Calculated properties

Task: estimate the DD-PBE0 on HSE06 geometries result for the complex formed by substitutional strontium on the hafnium site and substitutional zirconium on the hafnium site in monoclinic HfO2 (charge -1, spin 1/2, about C1 symmetry, nucleus: Sr with 7 O at 2.28 to 2.48 Å, part of the defect, 2.37 Å from the atom with the most spin).
Answer: ⁸⁷Sr quadrupolar coupling constant CQ 77.6 MHz and local spin population from Voronoi analysis 0.018 electrons

Task: estimate the PBE0-D3(BJ)//ωB97X-D3(BJ) result for the gas-phase ion-pair formation e⁻ + Mg(NMe2)(OH) → Mg(OH)⁻ + NMe2⁺ (rearranged) + e⁻ (remark: not checked against measurements).
Answer: thermochemical threshold at 0 K 7.42 eV

Task: estimate the DFT-HSE06 result for substitutional strontium on the boron site in cubic AsB (No. 216) (with the pure elements as reservoirs) (remark: not converged with the cell's size; not checked against measurements).
Answer: energy of formation for net charge +1 with the electron chemical potential at the VBM 5.70 eV

Task: estimate the PBEsol ΔSCF on HSE06 geometries result for an O atom (bonded to 3 Al at 1.77 to 1.80 Å; 2.2 Å from the defect's centre; 2.7 Å into the amorphous Al2O3 from the interface) at an O vacancy (charge +2; 1.7 Å into the amorphous Al2O3 from the interface) in a stack of Al2O3/In0.5Ga0.5As(001) with the substrate ending in a cation plane (remark: atoms' shifts narrowly missed their lab check; one small model of the interface; the alloy is an ordered stand-in).
Answer: O 1s binding energy shift relative to the average inside the defect-free amorphous Al2O3 1.17 eV, oxygen 1s chemical shift excluding final-state screening, referred to the average photoemission line inside the amorphous Al2O3 film without the defect 1.21 eV and total minus initial-state O 1s BE shift, both measured from the mean line inside the amorphous Al2O3 with the defect absent -0.04 eV

Task: estimate the ωB97M-V/SMD//B3LYP-D4 with no outer waters result for the aqueous equilibrium [Ge(H2O)4]²⁺ + C6H4O2²⁻ ⇌ [Ge(C6H4O2)(H2O)] + 3 H2O (ligand, in any protonation state: catecholate) (remark: this method missed its lab check; the method's mean absolute error on like measurements is 9.3 log units).
Answer: log10 of the stability constant at 25 °C 52.1 and standard molar Gibbs energy of reaction at 25 °C -297.6 kJ/mol

Task: estimate the LAK on r2SCAN geometries result for a Ga atom (bonded to 5 O at 1.91 to 1.97 Å) in a-GaZnO (Ga:Zn = 2:1) (defect-free, quenched sample 5) (remark: such values missed their lab check; a learned potential made the glass).
Answer: ⁷¹Ga QCC (C_Q) 13.7 MHz

Q: What does DD-PBE0 on HSE06 geometries give for Ca on Zr's site next to Cl on O's site in monoclinic ZrO2 (P21/c) (charge -2, spin 1/2, on the O site with 3 Zr at a mean 2.09 Å, about C1 symmetry, nucleus: O with 4 Zr at 2.16 to 2.29 Å, 3.75 Å from the atom with the most spin)?
A: The ¹⁷O A_iso is -0.76 MHz, the A_dip(¹⁷O) (A∥ = A_iso + 2A_dip) is -2.45 MHz, the ¹⁷O NQCC is -0.48 MHz and the local spin population from Voronoi analysis is 0.024 electrons.

Task: estimate the binary-encounter-Bethe (BEB) theory on G0W0 levels//ωB97X-D3(BJ) result for gaseous MgCp(OSiMe3) (name: (cyclopentadienyl)(trimethylsiloxo)magnesium) (remark: this method missed its lab check).
Answer: maximum of the total ionization cross section σ_ion(E) for electron collisions 29.3 Å²

Q: What does DFT-HSE06 give for Li on Al's site next to Sc on Al's site in wurtzite AlN (P63mc) (charge 0, spin 1, about Cs symmetry, nucleus: Al with 4 N at 1.87 to 1.89 Å, 1.89 Å from the atom with the most spin, mean of 2 alike)?
A: The ²⁷Al quadrupolar coupling constant is 3.64 MHz, the nuclear quadrupole coupling asymmetry η is 0.65, the local spin population from Voronoi analysis is -0.002 electrons, the spin-up minus spin-down s occupation in the atom's PAW sphere is -0.003 electrons, the p-projected spin magnetization within the atom's PAW sphere is -0.005 electrons and the integrated d spin density inside the atomic PAW sphere is 0.004 electrons.

Task: estimate the B2GP-PLYP-D3(BJ)//ωB97X-D3(BJ) result for the gas-phase dissociative ionization e⁻ + HfH(NMe2)2 → HfH(NMe2) + NMe2⁺ (rearranged) + 2 e⁻ (remark: not checked against measurements; the spin-orbit correction may lower a closed shell slightly too much).
Answer: thermochemical threshold at 0 K 9.81 eV

Q: What does r2SCAN ΔSCF on r2SCAN+rVV10 geometries give for a C atom (in CH3AlCl; bonded to 3 H and Al) of reacted AlMe2Cl (split into CH3AlBrCl (with Br from the slab, with no bond to the surface) and CH3 (on Si)) on bromine-passivated Si(100)-2×1 surface with a single Br on every dimer atom (coverage 0.85 per nm²) (remark: its lab check passed, but had no case like this; other products may be lower)?
A: The C 1s core-level binding energy (CLBE, from the surface's pre-adsorption vacuum level, aligned to one measured peak) is 288.37 eV.

Q: What does transition-state theory on r2SCAN+rVV10 give for the ligand transfer F* + HI → I* + HF, which hands I to the added Al atom (originally bonded to 5 F) on α-AlF3(01-12) with a single AlF3 ad-unit (1.92 nm² cell) (remark: this method missed its lab check on barriers; the barrier may be largely the molecule's release from another site)?
A: The log10 of the rate in s⁻¹ at which a free site reacts over the barrier with the gas at 1 Torr, 150 °C is -6.4, the log10 of the rate in s⁻¹ at which a free site reacts over the barrier with the gas at 1 Torr, 250 °C is -4.7, the log10 of the rate in s⁻¹ at which a free site reacts over the barrier with the gas at 1 Torr, 350 °C is -3.6, the log10 of the rate coefficient in s⁻¹ for crossing the activation barrier from the adsorbed state, 150 °C is -5.4, the log10 of the rate coefficient in s⁻¹ for crossing the activation barrier from the adsorbed state, 250 °C is -2.0 and the log10 of the rate coefficient in s⁻¹ for crossing the activation barrier from the adsorbed state, 350 °C is 0.3.

Q: What does PBEsol ΔSCF on r2SCAN+rVV10 geometries give for a surface Si atom (bonded to 2 Si and Ge, and to O of the adsorbate; 2.8 Å below the adsorbate-free surface's top heavy atom) beside reacted RuO4 (split into O2Ru (on Ge and Si), O (on Si) and O (on Ge and Si)) on Si0.5Ge0.5(100) with Si–OH and Ge–H on every dimer, alternating sides along the dimer row (coverage 0.82 per nm²) (remark: its lab check passed, but had no case like this; one random arrangement of the alloy; other products may be lower)?
A: The Si 2p3/2 core-level binding energy (CLBE, from the surface's pre-adsorption vacuum level, aligned to one measured peak) is 104.74 eV and the ΔEB(Si 2p3/2) relative to the substrate line is 0.97 eV.

Task: estimate the DFT-r2SCAN result for an O atom (bonded to 1 In, 1 Ga and 1 Zn; to 1 In, 2 Ga and 1 Zn without the defect; 3.03 Å from the defect) at an O vacancy (charge +2; the missing O was bonded to 1 In, 2 Ga and 1 Zn; nearest metals In at 2.0 Å, Ga at 2.0 Å, Zn at 2.2 Å, Ga at 2.4 Å and Ga at 3.4 Å) in amorphous phase of In-Ga-Zn-O with 2:3:1 cation stoichiometry (remark: such values missed their lab check; a learned potential made the glass; includes a lasting rearrangement of the glass).
Answer: C_Q (e²qQ/h) of ¹⁷O 3.91 MHz and asymmetry parameter of the nuclear quadrupole interaction 0.81

Q: What does DFT-r2SCAN give for an In atom (neighbours O at 2.10, 2.21, 2.23, 2.35 and 2.40 Å; H at 1.81 Å; nearest metal Zn at 2.95 Å; 1.81 Å from the defect) at an O vacancy with one H 2.2 Å away (charge -1; as H on metal; the missing O was bonded to 2 In and 1 Zn; the metals nearest to the vacant site are In at 1.6 Å, Zn at 1.7 Å, In at 2.4 Å, Ga at 3.3 Å and In at 3.5 Å) in amorphous phase of In-Ga-Zn-O with 3:1:1 cation stoichiometry (remark: such values missed their lab check, which had only other elements; a learned potential made the glass; it may ionize in a larger cell; metals trap two of the electrons, and in HSE06 such forms are almost never as stable as charge +1)?
A: The ¹¹⁵In C_Q is -346 MHz and the asymmetry parameter of the nuclear quadrupole interaction is 0.45.

Task: estimate the optB88-vdW//rev-vdW-DF2 result for the reaction 4 TiCpCl3(g) + SiHCl3(g) + H2(g) → TiSi(s) + 3 TiCl4(g) + 10 C2H2(g) + 3 HCl(g) (remark: this method missed its lab check, putting depositions too far uphill).
Answer: ΔE_elec of reaction 26.42 eV, reaction free energy ΔG(T = 200 °C, pi = 1 bar for each gas) 17.57 eV, reaction free energy ΔG(T = 300 °C, pi = 1 bar for each gas) 15.94 eV and reaction free energy ΔG(T = 400 °C, pi = 1 bar for each gas) 14.31 eV

Task: estimate the HISS result for an O dangling bond (backed by one Si) with Cl in place of the O near the interface of SiO2 on Si0.75Ge0.25(001) strained to Si (5.4 Å into the amorphous SiO2 from interface 1) (remark: one site in one model; shallow levels aren't counted).
Answer: stable charge from the valence band maximum to the conduction band minimum of Si0.75Ge0.25 0.00 e

Task: estimate the DLPNO-CCSD(T)/CBS//B3LYP-D4 plus ωB97M-V/SMD solvation result for the aqueous cleavage of the Si-O bond of SiF3-OSiH3 (a cluster model of SiO2) by OH⁻ (no further explicit waters, etchant at 1 mol/L, associative path) (remark: this method missed its lab check; the change with temperature is unreliable; with so few waters the barrier may be far off).
Answer: log10 of the Eyring rate constant per bond (s⁻¹) at 80 °C and 1 M etchant -0.6

Task: estimate the r2SCAN on HSE06 geometries result for substitutional rhenium on the titanium site in antiferrodistortive O3SrTi (charge +1, spin 1, about C1 symmetry, nucleus: O with 1 Ti at 1.97 Å, 1 Re at 1.98 Å and 2 Sr at 2.72 to 2.73 Å, 1.98 Å from the atom with the most spin) (remark: some of the distortion may be the host's own; in a test radical the isotropic part was over 25% off the all-electron value).
Answer: ¹⁷O A_iso -5.01 MHz and A_dip(¹⁷O) (A∥ = A_iso + 2A_dip) 3.36 MHz

Task: estimate the r2SCAN-D4//ωB97X-D3(BJ) result for gaseous Zr(OMe)4(PH3) (name: tetramethoxo(phosphine)zirconium) (remark: not checked against measurements).
Answer: vertical ionization potential 8.24 eV and adiabatic ionization potential (cation consists of loosely bound fragments) 7.48 eV

Q: What does DFT-PBEsol give for the band of the in-plane vibration of H bonded to three Ir (the 3rd highest in wavenumber of 3 such; one mode per cell) at the reacting site after the step SiH3* → SiH2* + H* (earlier: SiH4 dissociates at its bond to H) on clean Ir(111) surface (1.0 nm² cell) (remark: not checked against measurements; one H had left the Si atom beforehand, which the equation doesn't show; the product may have lower forms)?
A: The IR intensity per cell from the dynamic dipole normal to the surface is 0.0 km/mol.

Task: estimate the PW6B95-D3(BJ)//ωB97X-D3(BJ) result for gaseous Mo(HCOO)CpCl2 (remark: the singlet is spin-contaminated, so the true gap may be twice this).
Answer: singlet–triplet energy difference (singlet minus triplet) 23.1 kJ/mol

Task: estimate the r2SCAN+rVV10 result for an O atom (in H5O3Si2; bonded to H and O; accepting an H bond from O, donating an H bond to O) of the adsorbed product of the step O-SiH2(SiH3)* + O3 → O-SiH(SiH3)(OOOH)* (earlier: Si3H8 binds at O-H and loses SiH3 as SiH4) on α-cristobalite SiO2(101) slab with single (Q3) silanols at a coverage of 4.9 nm⁻² (coverage 0.61 per nm²) (remark: the product may have lower forms).
Answer: O-H bond distance 0.99 Å, O-O bond distance 1.41 Å, H···A distance as acceptor A in O–H···A 1.95 Å, H···O distance of the donated hydrogen bond 1.75 Å and vertical position with respect to the top non-H surface atom prior to adsorption 1.1 Å

Q: What does PBEsol on HSE06 geometries give for the complex formed by a substitutional beryllium dopant and a substitutional magnesium dopant in diamond (C) (charge +1, spin 1/2, about Cs symmetry, nucleus: C with 4 C at 1.48 to 1.55 Å, 1.48 Å from the atom with the most spin, mean of 2 alike)?
A: The isotropic ¹³C hyperfine coupling constant is -8.84 MHz, the axial component b of the carbon-13 hyperfine tensor (A∥ = a + 2b) is 1.34 MHz and the local spin population from Voronoi analysis is 0.004 electrons.